1. monoclinic Fe₄W₂O₉ (iron tungsten oxide) (space group #9): r2SCAN+U bulk modulus 151 GPa
2. monoclinic AgGaNb₂S₅ (silver gallium niobium sulfide) (space group #5): r2SCAN+rVV10 density 4.67 g/cm³, energy above competing phases 105 meV/atom, cohesive energy 4.83 eV/atom
3. α-Cu3V2O8 (space group P-1): PBEsol+DMFT at 600 K magnetic ions' share of the states at the poorer edge of the gap by DMFT, taken as 0 if there is no gap or a wide band sets it 41 %
4. cubic intermetallic TaRu₃ (space group #221): PBEsol+DMFT at 600 K with a fixed double counting, paramagnetic paramagnet's gap by DMFT 0.0 eV, mass enhancement by DMFT 1.17, electronic heat capacity coefficient γ by DMFT, per formula unit 11.4 mJ/(mol K²), largest instantaneous local moment along one axis by DMFT 1.54 μB, paramagnet's largest lasting local moment along one axis by DMFT 0.16 μB
5. BaLa3As3S (space group P4/mmm): r2SCAN volume 30.5 Å³ per atom
6. tetragonal HfMoN (hafnium molybdenum nitride) (space group #129): PBEsol+DMFT at 600 K, paramagnetic mass enhancement by DMFT 1.06, electronic heat capacity coefficient γ by DMFT, per formula unit 2.5 mJ/(mol K²), largest instantaneous local moment along one axis by DMFT 1.72 μB, paramagnet's largest lasting local moment along one axis by DMFT 0.08 μB, paramagnet's gap by DMFT 0.0 eV
7. orthorhombic Al(NO₃)₂F (space group #31): r2SCAN+rVV10 magnetic moment 0.00 μB per atom
8. monoclinic GeRuSiO₆ (space group #4): r2SCAN formation energy -1.94 eV per atom
9. Co2NbMoS6 (space group P3m1): r2SCAN+rVV10 magnetic moment 0.00 μB per atom
10. BeCN2 (space group Cmc21): AFQMC on cohesion (against r2SCAN) correction by AFQMC to the cohesive energy -0.09 eV per atom
11. Al2Se3 (space group P21/m): r2SCAN+rVV10 density 3.69 g/cm³, cohesive energy 4.04 eV/atom; vs expt.: Al2Se3 (phase not stated): cohesive energy 3.93 eV per atom (heats of formation); Al2Se3 (α): density 3.91 g/cm³
12. monoclinic Cu₂GeSb₂S₆ (space group #8), (111) facet: r2SCAN+rVV10 (remark: perhaps lowered by a distortion) surface energy 0.36 J/m²
13. monoclinic FeMoF₆ (iron molybdenum fluoride) (space group #13): HSE06 magnetic moment 0.25 μB per atom
14. cubic Li₂CdGe (lithium cadmium germanide) (space group #216): HSEsol magnetic moment 0.00 μB per atom
15. cubic Th₂TiWN₆ (thorium titanium tungsten nitride) (space group #225): r2SCAN density 10.45 g/cm³, energy above competing phases 169 meV/atom, cohesive energy 6.72 eV/atom
16. Ca2Sc2O5 (space group Pbam): r2SCAN calculated band gap 3.80 eV
17. triclinic Pb₄Fe₃InO₄(BO₃)₄ (space group #2): r2SCAN+U+rVV10 volume 12.8 Å³ per atom
18. K2O (space group Pnma): r2SCAN, harmonic lowest optical phonon at Γ (negative if imaginary) by r2SCAN 66 cm⁻¹, highest phonon at Γ without the LO shift by r2SCAN 330 cm⁻¹, lowest phonon among the waves that double the cell (negative if imaginary) by r2SCAN 40 cm⁻¹, most imaginary phonon (negative, or 0 if there is none) by r2SCAN 0 cm⁻¹, top of the phonon spectrum by r2SCAN 375 cm⁻¹, mean phonon frequency by r2SCAN 165 cm⁻¹
19. orthorhombic LuNiO₃ (lutetium nickelate) (space group #36): r2SCAN magnetic moment 0.00 μB per atom
20. orthorhombic intermetallic La₃Co₂TlSn₆ (space group #65): r2SCAN bulk modulus 71 GPa
21. monoclinic CuCd₃Os₄O₁₄ (copper cadmium osmium oxide) (space group #5): r2SCAN+U density 8.87 g/cm³, energy above competing phases 33 meV/atom, states at Fermi level 0.03 per eV per atom
22. hexagonal Sc₃TiMnP₅ (scandium titanium manganese phosphide) (space group #187): r2SCAN+rVV10 formation energy -1.38 eV per atom
23. rhombohedral ordered Sr₀.₅Ca₀.₅S (space group #166): HSE06 calculated least direct gap 4.11 eV
24. orthorhombic ordered Cd₀.₅Zn₀.₅S (space group #26), (110) facet: r2SCAN surface energy 0.43 J/m²
25. orthorhombic Li₅CaF₇ (lithium calcium fluoride) (space group #63): HSE06 calculated band gap 10.09 eV
26. monoclinic Mg₂IrO₄ (magnesium iridium oxide) (space group #12): r2SCAN density 7.21 g/cm³, cohesive energy 5.12 eV/atom, states at Fermi level 0.155 per eV per atom
27. rhombohedral Mg₃IrO₆ (magnesium iridium oxide) (space group #146): r2SCAN density 5.74 g/cm³, energy above competing phases 24 meV/atom, cohesive energy 5.00 eV/atom
28. monoclinic Al₂RhSe₅ (aluminum rhodium selenide) (space group #12): r2SCAN+rVV10 formation energy -0.79 eV per atom
29. trigonal RbK₅Si₆B₁₈ (space group #164): r2SCAN magnetic moment 0.00 μB per atom
30. TiNb2O6 (space group P42/mnm): r2SCAN+U+rVV10 shear modulus 96 GPa, Young's modulus 255 GPa
31. NdYFe2B2 (space group P4mm): r2SCAN density 6.09 g/cm³, states at Fermi level 0.585 per eV per atom
32. monoclinic CuMoO₃ (copper molybdenum oxide) (space group #15): r2SCAN+rVV10 volume 11.6 Å³ per atom